PBEsol run on Al4 Ba7 Ge9 (space group Fmm2, #42), neutral vacancy on the Ba sublattice (V_Ba) (13-fold site), 40-atom cell, from the pure elements finished: defect formation enthalpy ΔHf = 2.62 eV
HSE06 run on As1 In2 N1 (space group Pmc2₁, #26), neutral vacancy on the In sublattice (V_In) (site 1 of 2), 32-atom cell, from the pure elements (remark: doubtful: it includes the strain energy of another functional's geometry) finished: defect formation enthalpy ΔHf = 4.19 eV
PBEsol run on Mo1 S5 Se1 Ta2, neutral vacancy on the Ta sublattice (V_Ta) in a sheet, 36-atom cell, from the pure elements (remark: doubtful) finished: defect formation enthalpy ΔHf = 6.61 eV
PBEsol run on HfZrTi2Si8 (space group Pm), neutral Si vacancy (site 8 of 8), 24-atom cell, from the pure elements finished: defect formation enthalpy ΔHf = 1.76 eV
vdW-DF3-opt2 run on Au1 Ba3 Ga1 (space group Fmmm, #69), neutral vacancy on the Ba sublattice (V_Ba) (4-fold site), 30-atom cell, from the pure elements (remark: doubtful: it includes the strain energy of another functional's geometry) finished: defect formation enthalpy ΔHf = 1.29 eV
optB88-vdW run on Ag1 La1 Mg1 Si2 (space group I4̄m2, #119), neutral Ag antisite on the La site (Ag_La), 25-atom cell, from the pure elements (remark: doubtful: it includes the strain energy of another functional's geometry) finished: defect formation enthalpy ΔHf = 3.50 eV
r²SCAN run on Ti2GeN (space group R-3m), neutral Ge vacancy, 28-atom cell, from the pure elements finished: defect formation enthalpy ΔHf = 1.17 eV
MACE-MPA-0 (machine-learned potential) run on Mn2 Pt9 Sn1 (space group P4/mmm, #123), neutral vacancy on the Pt sublattice (V_Pt) (site 2 of 4), 24-atom cell, from the pure elements finished: defect formation enthalpy ΔHf = 1.58 eV